Simulation summary

Na2ZnSi2O6 [Fdd2] by HSE06, without spin-orbit coupling => calculated bandgap of the photodiode absorber 5.80 eV
orthorhombic GeS [Pnma] by HSE06, with r²SCAN's spin-orbit correction => calculated bandgap of the photodiode absorber 1.68 eV
RaPtS2 [#63] by HSE06, with r²SCAN's spin-orbit correction => calculated bandgap of the photodiode absorber 1.21 eV
BaCuScS3 [#63] by HSE06, with r²SCAN's spin-orbit correction => calculated bandgap of the photodiode absorber 1.80 eV
Cu3HgI3 [#12] by HSE06, with r²SCAN's spin-orbit correction => calculated bandgap of the photodiode absorber 2.70 eV
yellow-phase RbSnI3 [Pnma] by HSE06, with r²SCAN's spin-orbit correction => calculated bandgap of the photodiode absorber 2.38 eV
NaBaSbSe3 [#14] by HSE06, with r²SCAN's spin-orbit correction => calculated bandgap of the photodiode absorber 2.21 eV
Sr3Ga2N4 [#52], wavelength: 405, thickness: 2000, diameter: 50, bias: 3, gap: HSE06, bands: semilocal by HSE06, with r²SCAN's spin-orbit correction => calculated bandgap of the photodiode absorber 2.76 eV
PbIn2S4 [Pnma] by HSE06, with r²SCAN's spin-orbit correction => calculated bandgap of the photodiode absorber 2.03 eV
beta-dicalcium silicate by HSE06, without spin-orbit coupling => calculated bandgap of the photodiode absorber 6.64 eV
Sr4CaO5 [R-3m], wavelength: 248, thickness: 2000, diameter: 50, bias: 3, gap: HSE06, bands: semilocal by HSE06, with r²SCAN's spin-orbit correction => calculated bandgap of the photodiode absorber 4.81 eV
ordered ZnSiAs0.5P1.5 [#5] by HSE06, with r²SCAN's spin-orbit correction => calculated bandgap of the photodiode absorber 1.86 eV
Ba5Sb4 [#64] by HSE06, with r²SCAN's spin-orbit correction => calculated bandgap of the photodiode absorber 0.70 eV
HfTeO5 [C2/c] by HSE06, with r²SCAN's spin-orbit correction => calculated bandgap of the photodiode absorber 3.90 eV
Bi2ZnF8 [#12] by HSE06, with r²SCAN's spin-orbit correction => calculated bandgap of the photodiode absorber 5.42 eV
Cs2GeI2Cl4 [#139] by HSE06, with r²SCAN's spin-orbit correction => calculated bandgap of the photodiode absorber 1.57 eV
stannite Cu2ZnSiTe4 [#121] by HSE06, with r²SCAN's spin-orbit correction => calculated bandgap of the photodiode absorber 0.87 eV
MgIn2SnN4 [#121] by HSE06, with r²SCAN's spin-orbit correction => calculated bandgap of the photodiode absorber 1.31 eV
BaYCuTe3 [#63] by HSE06, with r²SCAN's spin-orbit correction => calculated bandgap of the photodiode absorber 1.04 eV
Hg2ZnS3 [#44], wavelength: 1550, thickness: 1000, diameter: 20, bias: 1, gap: own, bands: hse06 by r²SCAN+rVV10, with r²SCAN's spin-orbit correction => calculated bandgap of the photodiode absorber 0.47 eV
pyrite-type PtP2 [Pa-3] by HSE06, with r²SCAN's spin-orbit correction => calculated bandgap of the photodiode absorber 1.68 eV
scheelite SrWO4 [I41/a] by HSE06, with r²SCAN's spin-orbit correction => calculated bandgap of the photodiode absorber 6.02 eV
germanium ditelluride [#122] by HSE06, with r²SCAN's spin-orbit correction => calculated bandgap of the photodiode absorber 0.62 eV
TlScMo2O8 [P-3m1] by HSE06, with r²SCAN's spin-orbit correction => calculated bandgap of the photodiode absorber 4.56 eV
coesite (silica) by HSE06, without spin-orbit coupling => calculated bandgap of the photodiode absorber 7.71 eV
Tl2CeCu2Se4 [#12], wavelength: 850, thickness: 1500, diameter: 30, bias: 3, gap: HSE06, bands: hse06 by HSE06, with r²SCAN's spin-orbit correction => calculated bandgap of the photodiode absorber 1.02 eV
SrSCl [#64], wavelength: 355, thickness: 2000, diameter: 50, bias: 3, gap: HSE06, bands: semilocal by HSE06, with r²SCAN's spin-orbit correction => calculated bandgap of the photodiode absorber 3.02 eV
chalcopyrite AgInS2 [I-42d] by HSE06, with r²SCAN's spin-orbit correction => calculated bandgap of the photodiode absorber 1.47 eV
BaAgBiSe3 [#14], wavelength: 355, thickness: 2000, diameter: 50, bias: 3, gap: HSE06, bands: semilocal by HSE06, with r²SCAN's spin-orbit correction => calculated bandgap of the photodiode absorber 1.54 eV
K2NaCl3 [#164] by HSE06, without spin-orbit coupling => calculated bandgap of the photodiode absorber 6.33 eV
Na3AgO2 [#72], wavelength: 248, thickness: 2000, diameter: 50, bias: 3, gap: HSE06, bands: semilocal by HSE06, with r²SCAN's spin-orbit correction => calculated bandgap of the photodiode absorber 2.27 eV
BaGeTeO6 [#149], wavelength: 355, thickness: 2000, diameter: 50, bias: 3, gap: HSE06, bands: semilocal by HSE06, with r²SCAN's spin-orbit correction => calculated bandgap of the photodiode absorber 5.06 eV